SevenNet-0 (machine-learned potential) predicts that ZrPb₂CGe₂ (I4̄m2, No. 119) (remark: doubtful: it relaxed to a cell whose proportions differ from the given one's by over 8%) has a ΔHf of 0.8 eV/atom.